First-principles data

At the r²SCAN level, the C49 ZrSi2(001) / 7 atomic planes of N-terminated rock-salt TiN(111) / C49 ZrSi2(001) junction (listed from the bottom up, matched at 4:15:4 surface cells, strained by up to 3.8%, each crystal's close-packed rows turned from the last one's by 5° then 5°) (remark: an idealized interface; a lower structure may exist) shows a perpendicular distance from the topmost atomic plane of the lower ZrSi<sub>2</sub> to the lowest atomic plane of TiN of 1.34 Å, a shortest Si–N interatomic distance at the lower ZrSi<sub>2</sub>/TiN interface of 1.76 Å, a shortest Si–Ti interatomic distance at the lower ZrSi<sub>2</sub>/TiN interface of 2.68 Å, a shortest Zr–N interatomic distance at the lower ZrSi<sub>2</sub>/TiN interface of 2.14 Å and a shortest Zr–Ti interatomic distance at the lower ZrSi<sub>2</sub>/TiN interface of 3.03 Å.
At the RPBE//r2SCAN+rVV10 level, the removal of one surface atom as H2O(g) on initially bare a-InGaZnO<sub>4</sub> with 6.0 HCl adsorbed per nm² (lateral cell area of 1.16 nm²) (remark: not checked against measurements; a rebuilt layer, which a real surface needn't reach; an upper bound; one patch of a glass that a learned potential made) shows a removal energy at the easiest site found, with any ligands taken from the surface of 0.30 eV.
According to ωB97M-V/SMD//B3LYP-D4, the aqueous cleavage of the Sn-O bond of Sn(OH)3-OIn(OH)2(H2O) (a cluster model of an oxide of In, Ga, Zn or Sn, such as IGZO or ITO) by HCl (3 further explicit waters, etchant at 1 mol/L, its parts already together, a path on which the metal first binds the new group) (remark: this method missed its lab check; the metal has fewer neighbors than in many solids, so may react far more easily than its film; the metal may hold too few waters; ωB97M-V's barriers on metals are below measured ones; forms with a further bridge, which can be much lower, were left out) has an overall free-energy barrier ΔG‡ (25 °C, largest climb from the reactants or any earlier minimum) of 63.5 kJ mol⁻¹ and a log₁₀(k<sub>TST</sub>/s⁻¹) per bond (25 °C, [preassociated etchant] = 1 M) of 1.7.
According to transition-state theory on ωB97M-V//PBE0-D3(BJ), the gas-phase reaction ZnMe(OiPr) → ZnHMe + Me2CO (remark: not checked against measurements) has a log10 of the high-pressure-limit rate constant in s⁻¹ at 200 °C of -2.1, a log10 of the high-pressure-limit rate constant in s⁻¹ at 300 °C of 0.6 and a log10 of the high-pressure-limit rate constant in s⁻¹ at 400 °C of 2.5.
At the HSE06 on r2SCAN geometries level, O on N's site at the inversion domain boundary of the type IDB* on (10-10) in GaN (P63mc) (charge +1) (remark: not checked against measurements) shows an E<sub>seg</sub> at the site nearest the fault plane, negative for binding of -0.197 eV.
According to r2SCAN on r2SCAN+rVV10 geometries, a Mo atom (in F4Mo; bonded to 4 F, and to 3 O of the surface) of reacted MoF6 (split into F4Mo (on Al and O) and 2 × F (on Al)) on bare α-Al<sub>2</sub>O<sub>3</sub> (0001) substrate (adsorption density 0.73 nm⁻²) (remark: other products may be lower) has a Q<sub>Bader</sub> of Mo (ground state) of 2.98 e.
At the rev-vdW-DF2 level, adsorbed CH<sub>3</sub>CH<sub>2</sub>CH on β-phase Mo<sub>2</sub>N(001) with a mixed Mo–N termination shows a sum of net atomic Bader charges over the adsorbate of -0.80 e, a ΔΦ<sub>ads</sub> at an area of 1.08 nm² per adsorbate of -0.38 eV and an ω<sub>max</sub> of the adsorbate (harmonic) of 3005 1/cm.
According to r²SCAN, the Al-vacancy pair (Al<sub>La</sub>–Va<sub>O</sub>) in hexagonal lanthanum oxide (P-3m1) (global-minimum configuration found for each charge state) (remark: the supercell may bias an open shell's anisotropy; not checked against measurements) has a biaxial strain coefficient of the formation energy ((001) plane, tensile strain positive) in charge state +1, Fermi energy at the valence-band maximum of 222 meV/%, a minimum ∂E<sub>form</sub>/∂ε over orientations, uniaxial tension along [100] with lateral relaxation, charge state +1, Fermi level at E<sub>v</sub> of -1 meV/% and an upper limit over orientations of the formation energy vs. tensile strain slope, uniaxial stress along [100], charge +1, Fermi energy at the valence band edge of 64 meV/%.
According to PBE0-D3(BJ)//ωB97X-D3(BJ), the insertion channel of the gas-phase SiCl<sub>2</sub> + SiHCl<sub>3</sub> reaction leading to SiHCl<sub>2</sub>SiCl<sub>3</sub> has an enthalpy change from reactants to products at 298 K of -150.1 kJ mol⁻¹.
At the HSE level, an interstitial Li atom (Li<sub>i</sub>) in zinc-blende Si<sub>0.5</sub>Ge<sub>0.5</sub> (F-43m) (alloy with ordered site occupancies, in the most stable geometry found along its diffusion pathway) (remark: a rival form or path lies close; not checked against measurements) shows a V<sub>rel</sub> (q = +1, E<sub>F</sub> = VBM) of 7.2 Å^3 and a trace of the relaxation volume tensor for q = +1, E<sub>F</sub> at the CBM of 4.3 Å^3.
At the r²SCAN level, amorphous Ta50Si20N30 (without spin, neighbours within 0.45 Å of the summed covalent radii) (remark: a learned potential made the glass) shows an average N–Si bond length of 1.83 Å, an average Si-Si distance of 2.49 Å, an average N–Ta bond length of 2.17 Å, an average Si–Ta bond length of 2.73 Å and an average Ta-Ta distance of 3.19 Å.
According to rev-vdW-DF2, B<sub>2</sub>H<sub>6</sub>/(2×2)-O/Ir(111) with a quarter monolayer of fcc-site O (0.98 intact molecules per nm²) (remark: at best metastable, as a reacted form is lower in r2SCAN+rVV10) has a shortest H(adsorbate)-Ir(surface) bond length of 1.64 Å.
According to ωB97X-D3(BJ), the reactant complex of the gas-phase reaction Ru(chd)(CO)2 + cyclo[NHSiH2NHSiH2] → RuH(cyclo[NSiH2NHSiH2])(chd)(CO)2 (singlet; second reactant: a molecular model of a silazane ring of two Si; surface modeled: silicon nitride; chd: 1,3-cyclohexadiene) has a H–N distance (bond broken in the reaction) of 1.00 Å, a Mayer bond order (MBO) of the H–N bond cleaved during the reaction of 0.94, a d(Ru–H) for the bond formed by the reaction of 3.96 Å, a MBO of the Ru–H bond that forms in the reaction of 0.00, a d(Ru–N) for the bond formed by the reaction of 3.61 Å and a MBO of the Ru–N bond that forms in the reaction of 0.02.
According to r2SCAN ΔSCF on r2SCAN+rVV10 geometries, a surface Ru atom (bonded to 6 Al and 4 Ru, and to Cl and Mo of the adsorbate; 0.3 Å above the adsorbate-free surface's top heavy atom) beside reacted MoO2Cl2 (split into Cl2MoO (on Al and Ru) and O (on Al and Ru)) on clean RuAl(110) (adsorption density 1.00 nm⁻²) (remark: its lab check passed, but had no case like this; its calibration, in a metal, may not carry over; other products may be lower) has an E<sub>B</sub>(Ru 3d5/2) (E<sub>F</sub> = 0, calibrated to one experimental line) of 279.17 eV.
According to HSE06 on r2SCAN geometries, an In atom (with a share of the trapped electrons; neighbours O at 2.14, 2.19, 2.31 and 2.33 Å; nearest metal Zn at 2.87 Å; 5.55 Å from the defect) at interstitial H (charge -1; as a hydroxyl; nearest metals Zn at 2.4 Å, Zn at 2.5 Å, In at 2.6 Å, In at 2.6 Å and In at 2.8 Å) in indium zinc oxide (amorphous, 1 In per 2 Zn) (remark: such values missed their lab check, which had only other elements; a learned potential made the glass; it may ionize in a larger cell; metals trap two of the electrons, and in HSE06 such forms are almost never as stable as charge +1; includes a lasting rearrangement of the glass) has a ¹¹⁵In quadrupolar coupling constant C_Q of 223 MHz and an EFG tensor asymmetry of 0.32.
According to DFT-LDA, an 8-layer stack of WSe2 in AbA BcB CaC AbA BcB CaC AbA BcB stacking (sites lettered from the bottom, anions in capitals) (remark: not checked against measurements) has a valence band edge referenced to the upper vacuum level of -5.163 eV and an E<sub>C</sub> − E<sub>vac</sub>,top of -4.437 eV.
At the HSE level, Ca on Al's site in wurtzite AlN (P63mc) (net spin 1 μB at charge 0 and 0 μB at charge -1) shows an E(−1/0) - E<sub>VBM</sub> of 1.02 eV and an E<sub>CBM</sub> - E(−1/0) of 4.58 eV.
At the r²SCAN level, Ge (Fd-3m) (under a constant hydrostatic pressure of 4 GPa, in tension along [100], other stresses relaxed, stress and strain counted from the hydrostatic state) shows a [010] lateral strain at a longitudinal tensile strain of 15% of -3.2 %, a [010] lateral strain at a longitudinal tensile strain of 17.5% of -3.6 %, a [010] lateral strain at a longitudinal tensile strain of 20% of -4.1 %, a [010] lateral strain at a longitudinal tensile strain of 22.5% of -4.6 %, a [010] lateral strain at a longitudinal tensile strain of 25% of -5.2 % and a [010] lateral strain at a longitudinal tensile strain of 27.5% of -6.2 %.
According to transition-state theory on optB88-vdW//r2SCAN+rVV10, the reaction O-H* + MoO2Br2 → O-MoO2Br* + HBr on Cu<sub>2</sub>O(100) with 5.6 bridging OH/nm² (model of native copper oxide) (lateral cell area 1.43 nm², under 10 Pa of gas) (remark: not checked against measurements) has an activation energy from the local Arrhenius slope for gaseous product desorption at 250 °C of 0.38 eV and a log10 of the desorption rate constant of the gaseous product in s⁻¹ at 250 °C of 11.3.
At the HSE06 (partly with r2SCAN force constants) + T-matrix and Boltzmann transport level, an Y-on-C substitution (Y<sub>C</sub>) in 4H-silicon carbide (off-center Y_C at the k site of the 4H polytype, q = +2, 1 unpaired electron, 1×10²⁰ defects cm⁻³, without phonon-carrier scattering, isotropic average) (remark: the same calculation in r2SCAN missed its lab check on dopants that give free carriers; the defect's scattering is probably a little low; leaves out scattering by the defect's spin or reorientation; from a small supercell, whose images affect the defect strongly) shows a κ<sub>lat</sub> at 300 K with boundary scattering (L = 20 nm) of 20.2 W/m·K, a κ<sub>lat</sub> at 300 K with boundary scattering (L = 100 nm) of 35.5 W/m·K and a κ<sub>lat</sub> at 300 K with boundary scattering (L = 1000 nm) of 51.9 W/m·K.
According to PBE0-D3(BJ) on r2SCAN+rVV10 geometries, the reaction Si-N + HF → Si-F + H-N of one molecule with one Si-N bond in amorphous Si2N2O (at one 1.76 Å bond picked for a low product, with the attacked Si bonded to 2 O and 2 N, and the leaving N to 3 Si at angles of 116° and 130° to the bond) (remark: a learned potential made the glass) has a calculated electronic gap of the cell at k = 0 before the gas molecule enters of 5.38 eV.
At the ωB97X-D3(BJ) level, gaseous MoOCl4⁻ (doublet, anion of: tetrachlorooxomolybdenum) shows a Mo–O distance of 1.636 Å, a Mo–Cl distance (center to ligand) of 2.346 Å, a smallest Cl–Mo–Cl valence angle of 86 °, a largest ∠Cl–Mo–Cl of 149 °, a Cl-Mo-O bond angle (min.) of 105 ° and a largest ∠Cl–Mo–O of 106 °.
According to r²SCAN, an In atom (neighbours O at 2.08, 2.13, 2.14, 2.17, 2.23 and 2.27 Å; nearest metal Ga at 2.98 Å; 3.66 Å from the defect) at an O vacancy (charge +2; the missing O was bonded to 2 In and 1 Ga; nearest metals In at 2.1 Å, In at 2.4 Å, Ga at 2.6 Å, Ga at 3.6 Å and In at 3.7 Å) in indium gallium oxide (amorphous, 1 In per 1 Ga) (remark: such values missed their lab check, which had only other elements; a learned potential made the glass; includes a lasting rearrangement of the glass) has a ¹¹⁵In quadrupolar coupling constant C_Q of -141 MHz and an EFG tensor asymmetry of 0.42.
According to GGA-PBEsol, tetragonal ZrO<sub>2</sub> (P42/nmc) whose cation sites are 3.12% La and 3.12% Gd and whose O sites are 1.56% vacant for charge compensation (fully relaxed, single Zr<sub>30</sub>LaGdO<sub>63</sub> SQS) (remark: the same calculation in r2SCAN+rVV10 missed its lab check) has a mean static relative permittivity at constant strain of 50.3, a minimum principal static dielectric constant (clamped, constant strain) of 22.7, an intermediate principal static dielectric constant at constant strain of 56.4 and a highest principal static k value at fixed strain of 71.7.
According to HSE06-D3(BJ)//r2SCAN+rVV10, the reaction MeSO3H → O3SMe* + H* (by O-H scission, opening one of the surface's Si-N bonds; MeSO3H = methanesulfonic acid) on a-Si<sub>3</sub>N<sub>4</sub> with an areal density of 4.3 per nm² for NH<sub>2</sub> and 4.3 per nm² for NH (lateral cell area: 1.16 nm²) (remark: not checked against measurements; its edge-sharing tetrahedra may be unusually reactive; one patch of a glass that a learned potential made; the slab has a lower form) has an energy change of reaction from isolated reactants to adsorbed products of -1.33 eV.
According to rev-vdW-DF2, the reaction Ta(N(CH3)2)2* → Ta(CH3NCH2)(N(CH3)2)* + H* on Al-terminated Al3Ta(110) (remark: this method missed its lab check; the barrier may be too low, as DFT didn't follow the whole path) has an activation energy from the adsorbed reactant of 0.28 eV.
At the r²SCAN level, an O atom (bonded to 2 In and 1 Ga; 3.54 Å from the defect) at interstitial H (charge -1; as H on metal; nearest metals Ga at 1.6 Å, In at 2.7 Å, Zn at 2.8 Å, In at 3.1 Å and Ga at 3.5 Å) in non-crystalline In–Ga–Zn oxide with [In]:[Ga]:[Zn] = 2:2:1 (remark: not checked against measurements; a learned potential made the glass; usually not the lowest form at this charge; includes a lasting rearrangement of the glass; without the cell's charged background, about 0.2 eV higher per unit of positive charge; with the core hole its sign may differ) shows an initial-state ΔBE(O 1s) vs. the O mean in the defect-free film of -0.16 eV and an initial-state ΔBE(O 1s) vs. the same atom without the defect of 0.07 eV.
At the ωB97X-D3(BJ) level, the gas-phase ligand-exchange reaction TaBr<sub>5</sub> + AlI<sub>3</sub> → TaBr<sub>4</sub>I + AlBrI<sub>2</sub> shows a Δ<sub>r</sub>S(298 K, 1 bar) of 18.0 J/(mol K) and a vibrational zero-point term in Δ<sub>r</sub>H of 0.0 kJ mol⁻¹.
According to r2SCAN+rVV10, isopropoxodimethylaluminium adsorbed on bare W(110) (1.13 nm² cell) has a shortest distance from the molecule's O to the surface's W of 2.08 Å, a shortest distance from the molecule's Al to the surface's W of 2.77 Å, a shortest distance from the molecule's C to the surface's W of 2.50 Å, a maximum Al-O bond elongation upon adsorption of 8 % and a Bader net charge of the adsorbate of 0.01 e.
At the r2SCAN with HSE06 band edges level, an interstitial Na atom (Na<sub>i</sub>) in wurtzite beryllium oxide (P6<sub>3</sub>mc) (optimal growth conditions for doping, Na at 0 eV on a chemical-potential scale where the pure element is 0) (remark: a lower state may be missing; not checked against measurements) shows a formation energy E<sub>f</sub> of the defect with charge +1 for a Fermi level at the top of the valence band of 1.31 eV and a defect formation energy at mid-gap of 6.09 eV.
At the r2SCAN+rVV10 level, the reaction HfCp(NMe2)3 → Hf(C5H5)(NMe2)2* + NMe2* (HfCp(NMe2)3 = (cyclopentadienyl)tris(dimethylamido)hafnium) at a full inhibitor layer of (dimethylamino)trimethylsilane (bound by SiMe3(NMe2) → SiC5H14N* + ½ H2; 1.9 per nm²) on Ru (0001), bare (lateral cell area: 1.57 nm²) (remark: not checked against measurements; the inhibitors move aside, over an unknown barrier) shows an energy change of reaction from isolated reactants to adsorbed products of 0.79 eV.
At the RPA+rSE@PBEsol//r2SCAN+rVV10 level, the CO/monoclinic HfO<sub>2</sub>(-111) adsorption system, bare surface (0.76 intact molecules per nm²) (remark: not checked against measurements) shows a ΔE<sub>ads</sub> (negative means binding) of -0.61 eV.